| compound | case | method | remark | axial ¹⁹⁵Pt hyperfine coupling b (A∥ = a + 2b) [MHz] |
|---|---|---|---|---|
| InP | Pt(In), charge +1, spin 1, about Cs symmetry, nucleus: Pt with 4 P at 2.32 to 2.36 Å, part of the defect and with the most spin | r2SCAN on HSE06 geometries | transition-metal guests' couplings missed their lab check; the ground state is unsure; the orbital term is left out, and may be large; in a test radical the isotropic part was over 25% off the all-electron value | -83.4 |
| Ge | Pt(Ge), at the measured lattice, charge -1, spin 1/2, about Cs symmetry, nucleus: Pt with 4 Ge at 2.37 to 2.39 Å, part of the defect and with the most spin | HSE06 hybrid DFT | transition-metal guests' couplings missed their lab check; sensitive to the k-mesh; rough, as it's sensitive to the k-mesh; the orbital term is left out, and may be large | 218 |